Computed values

α-quartz SiO2(0001) with 9.7 geminal silanols per nm², etch step (*O)2SiF(OH) + HF(g) + HF(g) → (*O)SiF2(OH) + *OH + HF(g) (HF breaking the Si-O back bond, with a second HF as the proton's relay), 1.44 nm² cell by ωB97M-V//r2SCAN+rVV10 with a CCSD(T) cluster correction (remark: r2SCAN+rVV10 missed its lab check on barriers; a higher saddle may lie on the way; the saddle may be that of another motion) -> activation energy from the adsorbed state 1.69 eV, saddle-point energy relative to the separated reactants 0.70 eV, E_a,rev (from the adsorbed products) 1.19 eV, overall barrier including desorption (largest rise from any state to a later one) 1.79 eV
clean (110)-oriented Al0.5Ga0.5As surface, reaction AsH3(g) → AsH2* + H* (dissociative adsorption; AsH2 goes to the Ga atom and H to the As atom) at two bonded surface atoms (bare Ga and bare As), periodic surface cell, 1.36 nm² by r2SCAN+rVV10 (remark: this method missed its lab check on barriers; one random arrangement of the alloy) -> activation energy from the adsorbed state 1.21 eV, ΔE_TS with reactants at infinite separation as reference 0.54 eV, barrier for the reverse reaction 1.24 eV
4H-SiC(0001), with one OH on each top Si atom, reaction O-H* + Ru(EtCp)2 → O-Ru(EtCp)* + EtCpH (Ru(EtCp)2 = bis(ethylcyclopentadienyl)ruthenium), 0.98 nm² cell by HSE06-D3(BJ)//r2SCAN+rVV10 (remark: r2SCAN+rVV10 missed its lab check on barriers; a higher saddle may lie on the way; crowded by its periodic images; on the hexagonally stacked one of this polytype's two terraces; the saddle covers only part of the step) -> activation barrier from the adsorbed state 3.01 eV, ΔE‡ relative to the separated reactants 2.17 eV
otherwise hydrogen-terminated Ge(001) 2x1 surface, reaction H2Se(g) → SeH* + H* (dissociative adsorption) at the two atoms of one dimer (bare Ge and bare Ge), periodic surface cell, 2.56 nm² by HSE06-D3(BJ)//r2SCAN+rVV10 (remark: r2SCAN+rVV10 missed its lab check on barriers) -> activation energy from the adsorbed state 0.12 eV, ΔE_TS with reactants at infinite separation as reference -0.69 eV, barrier for the reverse reaction 1.45 eV